MgCuCr4Se8 in F-43m, No. 216; PET-OMat-S (machine-learned potential); atomic volume: 21 Å^3/atom
MgO in Fm-3m, F substituting for O, 1 in 16; DFT-PBEsol (remark: doubtful); total magnetization of the cell: 0.334 μB; maximum site-projected spin moment: 0.008 μB
NiPt, slab model of the (110) surface, about 12 Å thick ({100} on the underlying cubic axes), with Cu for the outermost Pt; DFT-PBEsol; magnetization M: 0.5 Bohr magnetons per atom
Cs3TeF in Pm-3m, No. 221, As atom occupying a Te lattice site (As_Te), 1 in 7; DFT-PBE; calculated largest energy gap near the Fermi level: 1.264 eV; calculated E_LUMO − E_HOMO: 0.182 eV
ordered Si0.5Ge0.5(001) surface in Pmma, No. 51, 11.1 Å film, hydrogen-capped; DFT (LDA); EA: 3.9 eV
Hg2AsI in R3m, No. 160; DFT-PBEsol; atomic volume: 33 Å^3/atom
WIr3O8 in Cmmm, No. 65, N atom occupying an O lattice site (N_O) (site 1 of 3), 1 in 16; DFT-PBE; cell length a: 6.480 Å; b: 6.569 Å; length of lattice vector c: 6.312 Å; doped-site bond distance d_avg, averaged over the 3 nearest neighbours: 1.929 Å; per-atom volume change ΔV/V0: -0.016 %
ordered LiTa0.5Nb0.5O3 in R3, No. 146, Zr atom occupying a Nb lattice site (Zr_Nb), 1 in 4; DFT-PBE; total magnetization of the cell: 0.980 μB; maximum site-projected spin moment: 0.086 μB
ordered HfS0.5SeTe0.5 in Pm, No. 6; PBE+D3(BJ); cell length a: 6.295 Å; b: 3.726 Å; length of lattice vector c: 6.456 Å; calculated density: 7.399 g/cm^3; mean nearest-neighbour distance: 2.635 Å; cell angle beta (conventional cell): 90.72 degrees
PbSe (lead monoselenide), slab model of the (110) surface, about 13 Å thick, with Cd for the outermost Pb; rev-vdW-DF2; mean nearest-neighbour distance: 2.820 Å; z_max − z_min of the atomic positions: 10.87 Å; nearest-neighbour separation between a substitutional atom and the host film: 2.642 Å
MgTiAgTl, slab model of the (110) surface, about 10 Å thick, with Pb for the outermost Tl; DFT-r2SCAN; magnetization M: 0.4 Bohr magnetons per atom
CoSb3 (cobalt triantimonide) in Im-3, No. 204, Pd atom occupying a Co lattice site (Pd_Co), 1 in 8; DFT-r2SCAN (remark: doubtful: the moment doesn't fit the electron count, so bands are partly filled on this k-mesh); total magnetization of the cell: 0.501 μB; maximum site-projected spin moment: 0.161 μB
SnPbGe2(100) surface in Pmn21, No. 31, 8.8 Å film; r2SCAN+D3(BJ) (remark: doubtful); near-Fermi-level density of states (DOS, window half-width ≈ 0.2 eV): 0.102 states/eV per atom
ordered Sn0.5Ge0.5 in R-3m, No. 166; DFT-PBE; cell length a: 4.395 Å; length of lattice vector c: 21.54 Å; calculated density: 5.291 g/cm^3; mean nearest-neighbour distance: 2.595 Å; shortest distance between non-H atoms: 2.498 Å
Fe4Co(0001) surface in R-3m, No. 166, 12.3 Å film; DFT-PBE; mean nearest-neighbour distance: 2.405 Å; film thickness t from the outermost nuclear positions: 11.27 Å; minimum atomic pair distance r_min: 2.339 Å
Mo2CoS4 in C2/m, (110) surface, 9.2 Å film; DFT-r2SCAN; vacuum work function: 4.9 eV